* AgCu<sub>2</sub>Cl<sub>4</sub> in P-42m, no. 111: PBEsol lattice constant a 5.191 Å, lattice constant c 5.874 Å
* La2Ir5B4 in Fmmm: r2SCAN lattice constant a 5.557 Å, lattice constant b 10.10 Å, lattice constant c 11.35 Å